## Au5In5Sn2Bi3 in R3m
PBEsol results
bulk modulus K: 72 GPa

## HfH2S2 in C2/m
rev-vdW-DF2 results
bulk modulus K: 17 GPa

## LiTaCoAl in F-43m
PBEsol results
bulk modulus K: 164 GPa

## BaGdO2 in R-3m
PBEsol results
bulk modulus K: 108 GPa

## ThPbI2Br4 in Cc
MACE-MPA-0 (machine-learned potential) results
bulk modulus K: 11 GPa

## ordered Mg0.75Hg0.25Te0.5Se0.5 in Cmm2
WC results
bulk modulus K: 43 GPa

## NiAgAl2 in P4/mmm
MACE-MPA-0 (machine-learned potential) results
bulk modulus K: 109 GPa

## CuFeCoSn2 in Pmma
PBEsol results
bulk modulus K: 136 GPa

## NaGaSi in P63/mmc
SevenNet-0 (machine-learned potential) results
bulk modulus K: 31 GPa

## Ta4Nb5 in P-3m1
PBEsol results
bulk modulus K: 196 GPa

## MgZrSc5Sn in Amm2
r2SCAN results
bulk modulus K: 65 GPa

## CaPd2In7 in I4/mmm
PET-OMat-S (machine-learned potential) results
bulk modulus K: 54 GPa

## PdNiSi2 in P21/m
r2SCAN results
bulk modulus K: 173 GPa

## CrWCN in P3m1
PBEsol results
bulk modulus K: 380 GPa

## Hf3Pt2PdZnIn2 in Amm2
SevenNet-l3i5 (machine-learned potential) results
bulk modulus K: 135 GPa

## tetrapalladium sulfide in P-421c
PBEsol results
bulk modulus K: 180 GPa

## ordered In0.4Ga0.6As0.6Sb0.4 in Cm
PBEsol results
bulk modulus K: 55 GPa

## magnesium orthogermanate in P-3m1
HSE06 results
bulk modulus K: 118 GPa
lab value: Mg2GeO4 (phase not stated): bulk modulus = 179 GPa

## YAgSTe in P21
r2SCAN results
bulk modulus K: 56 GPa

## TaSiTe in P4/nmm
rVV10 results
bulk modulus K: 57 GPa

## Cd2Sn2P3Sb in C2
PET-MAD-S 1.6 (machine-learned potential) results
bulk modulus K: 55 GPa

## Mg2Ir3Sb in P-3m1
SevenNet-0 (machine-learned potential) results
bulk modulus K: 178 GPa

## ordered Mg0.5Hg0.5PbSSe in P2/m
r2SCAN results
bulk modulus K: 54 GPa

## LiMgLa2Au4Zn4 in C2/m
PBEsol results
bulk modulus K: 67 GPa

## Y2Ni6Al3Tl in C2/m
PET-OMat-S (machine-learned potential) results
bulk modulus K: 117 GPa

## YTaN2O in Pmc21
MACE-MPA-0 (machine-learned potential) results
bulk modulus K: 120 GPa

## Sr2Zn3InGe4 in P-4m2
PET-OMat-S (machine-learned potential) results
bulk modulus K: 50 GPa

## Sr6AlSb2 in P-62m
PET-OMat-S (machine-learned potential) results
bulk modulus K: 27 GPa

## InGaLu2O6 in C2/m
PBEsol results
bulk modulus K: 191 GPa

## ordered Hf0.5Zr1.5IrGa3 in R3m
PET-OMat-S (machine-learned potential) results
bulk modulus K: 140 GPa

## La2Al2Pb3Ge in P3m1
SevenNet-0 (machine-learned potential) results
bulk modulus K: 43 GPa

## TiNi2Si2 in P4/nmm
MACE-MPA-0 (machine-learned potential) results
bulk modulus K: 154 GPa